{"formula": "trigonal CaMg5Bi4", "sg": "P-3m1", "xc": "r2SCAN+rVV10", "one-dimensional rms displacement of Ca atoms at 0 K [angstrom]": 0.058, "one-dimensional rms displacement of Mg atoms at 0 K [angstrom]": 0.066, "one-dimensional rms displacement of Bi atoms at 0 K [angstrom]": 0.038}
{"formula": "cubic ordered Ge0.125Si0.875", "sg": "P-43m", "xc": "r²SCAN", "one-dimensional rms displacement of Ge atoms at 0 K [angstrom]": 0.040, "one-dimensional rms displacement of Si atoms at 0 K [angstrom]": 0.048}
{"formula": "monoclinic Sr2ZnO3", "sg": "C2/c", "xc": "r²SCAN", "one-dimensional rms displacement of Sr atoms at 0 K [angstrom]": 0.041, "one-dimensional rms displacement of Zn atoms at 0 K [angstrom]": 0.040, "one-dimensional rms displacement of O atoms at 0 K [angstrom]": 0.062}
{"formula": "monoclinic BaCaAlF7", "sg": "P2/c", "xc": "r²SCAN", "one-dimensional rms displacement of Ba atoms at 0 K [angstrom]": 0.039, "one-dimensional rms displacement of Ca atoms at 0 K [angstrom]": 0.047, "one-dimensional rms displacement of Al atoms at 0 K [angstrom]": 0.045, "one-dimensional rms displacement of F atoms at 0 K [angstrom]": 0.064}
{"formula": "orthorhombic Sr3GaP3", "sg": "Cmce", "xc": "r2SCAN+rVV10", "one-dimensional rms displacement of Sr atoms at 0 K [angstrom]": 0.044, "one-dimensional rms displacement of Ga atoms at 0 K [angstrom]": 0.042, "one-dimensional rms displacement of P atoms at 0 K [angstrom]": 0.054}
{"formula": "ZnCoAl4O8", "sg": "F-43m", "xc": "r2SCAN+U", "one-dimensional rms displacement of Zn atoms at 0 K [angstrom]": 0.038, "one-dimensional rms displacement of Co atoms at 0 K [angstrom]": 0.038, "one-dimensional rms displacement of Al atoms at 0 K [angstrom]": 0.042, "one-dimensional rms displacement of O atoms at 0 K [angstrom]": 0.048}
{"formula": "orthorhombic Ca2GeS4", "sg": "Pnma", "xc": "r2SCAN+rVV10", "one-dimensional rms displacement of Ca atoms at 0 K [angstrom]": 0.055, "one-dimensional rms displacement of Ge atoms at 0 K [angstrom]": 0.042, "one-dimensional rms displacement of S atoms at 0 K [angstrom]": 0.056}
{"formula": "orthorhombic GaVO4", "sg": "Cmcm", "xc": "r²SCAN", "one-dimensional rms displacement of Ga atoms at 0 K [angstrom]": 0.037, "one-dimensional rms displacement of V atoms at 0 K [angstrom]": 0.036, "one-dimensional rms displacement of O atoms at 0 K [angstrom]": 0.055}
{"formula": "eta-Ti3NiAl2N", "xc": "r²SCAN", "one-dimensional rms displacement of Ti atoms at 0 K [angstrom]": 0.040, "one-dimensional rms displacement of Ni atoms at 0 K [angstrom]": 0.040, "one-dimensional rms displacement of Al atoms at 0 K [angstrom]": 0.045, "one-dimensional rms displacement of N atoms at 0 K [angstrom]": 0.051}
{"formula": "cubic SnV4S8", "sg": "F-43m", "xc": "r²SCAN", "one-dimensional rms displacement of Sn atoms at 0 K [angstrom]": 0.035, "one-dimensional rms displacement of V atoms at 0 K [angstrom]": 0.044, "one-dimensional rms displacement of S atoms at 0 K [angstrom]": 0.049}
{"formula": "hexagonal CrN2", "sg": "P-6m2", "xc": "r²SCAN", "one-dimensional rms displacement of Cr atoms at 0 K [angstrom]": 0.030, "one-dimensional rms displacement of N atoms at 0 K [angstrom]": 0.044}
{"formula": "orthorhombic Y2HfO5", "sg": "Pnma", "xc": "r²SCAN", "one-dimensional rms displacement of Y atoms at 0 K [angstrom]": 0.035, "one-dimensional rms displacement of Hf atoms at 0 K [angstrom]": 0.027, "one-dimensional rms displacement of O atoms at 0 K [angstrom]": 0.056}
{"formula": "InP", "xc": "r2SCAN+rVV10", "one-dimensional rms displacement of In atoms at 0 K [angstrom]": 0.041, "one-dimensional rms displacement of P atoms at 0 K [angstrom]": 0.049}
{"formula": "Dy3FeGaS7", "sg": "P63", "xc": "r²SCAN", "one-dimensional rms displacement of Dy atoms at 0 K [angstrom]": 0.036, "one-dimensional rms displacement of Fe atoms at 0 K [angstrom]": 0.051, "one-dimensional rms displacement of Ga atoms at 0 K [angstrom]": 0.042, "one-dimensional rms displacement of S atoms at 0 K [angstrom]": 0.050}
{"formula": "orthorhombic ordered ZrSe1.5S0.5", "sg": "Pmn21", "xc": "r2SCAN+rVV10", "one-dimensional rms displacement of Zr atoms at 0 K [angstrom]": 0.042, "one-dimensional rms displacement of Se atoms at 0 K [angstrom]": 0.042, "one-dimensional rms displacement of S atoms at 0 K [angstrom]": 0.050}
{"formula": "monoclinic Mg2V3O8", "sg": "C2/m", "xc": "r2SCAN+U", "one-dimensional rms displacement of Mg atoms at 0 K [angstrom]": 0.053, "one-dimensional rms displacement of V atoms at 0 K [angstrom]": 0.039, "one-dimensional rms displacement of O atoms at 0 K [angstrom]": 0.054}
{"formula": "orthorhombic ordered W0.5Mo0.5", "sg": "Cmmm", "xc": "r²SCAN", "one-dimensional rms displacement of W atoms at 0 K [angstrom]": 0.025, "one-dimensional rms displacement of Mo atoms at 0 K [angstrom]": 0.030}
{"formula": "NaLi2LaP2", "sg": "P-3m1", "xc": "r²SCAN", "one-dimensional rms displacement of Na atoms at 0 K [angstrom]": 0.068, "one-dimensional rms displacement of Li atoms at 0 K [angstrom]": 0.090, "one-dimensional rms displacement of La atoms at 0 K [angstrom]": 0.036, "one-dimensional rms displacement of P atoms at 0 K [angstrom]": 0.052}
{"formula": "Mg4GeSi", "sg": "P4/mmm", "xc": "r²SCAN", "one-dimensional rms displacement of Mg atoms at 0 K [angstrom]": 0.060, "one-dimensional rms displacement of Ge atoms at 0 K [angstrom]": 0.042, "one-dimensional rms displacement of Si atoms at 0 K [angstrom]": 0.052}
{"formula": "tetragonal K4UO2(PO4)2", "sg": "P42/nmc", "xc": "r²SCAN", "one-dimensional rms displacement of K atoms at 0 K [angstrom]": 0.065, "one-dimensional rms displacement of U atoms at 0 K [angstrom]": 0.028, "one-dimensional rms displacement of P atoms at 0 K [angstrom]": 0.046, "one-dimensional rms displacement of O atoms at 0 K [angstrom]": 0.070}
{"formula": "Mg2Pd3O8", "sg": "C2/m", "xc": "r²SCAN", "one-dimensional rms displacement of Mg atoms at 0 K [angstrom]": 0.051, "one-dimensional rms displacement of Pd atoms at 0 K [angstrom]": 0.029, "one-dimensional rms displacement of O atoms at 0 K [angstrom]": 0.052}
{"formula": "orthorhombic Tl2P2S6", "sg": "Immm", "xc": "r²SCAN", "one-dimensional rms displacement of Tl atoms at 0 K [angstrom]": 0.054, "one-dimensional rms displacement of P atoms at 0 K [angstrom]": 0.053, "one-dimensional rms displacement of S atoms at 0 K [angstrom]": 0.066}
{"formula": "CeHf7O16", "sg": "P-1", "xc": "r²SCAN", "one-dimensional rms displacement of Ce atoms at 0 K [angstrom]": 0.029, "one-dimensional rms displacement of Hf atoms at 0 K [angstrom]": 0.027, "one-dimensional rms displacement of O atoms at 0 K [angstrom]": 0.054}
{"formula": "tetragonal ordered CaMgGe0.5Si0.5", "sg": "P4mm", "xc": "r²SCAN", "one-dimensional rms displacement of Ca atoms at 0 K [angstrom]": 0.056, "one-dimensional rms displacement of Mg atoms at 0 K [angstrom]": 0.057, "one-dimensional rms displacement of Ge atoms at 0 K [angstrom]": 0.044, "one-dimensional rms displacement of Si atoms at 0 K [angstrom]": 0.055}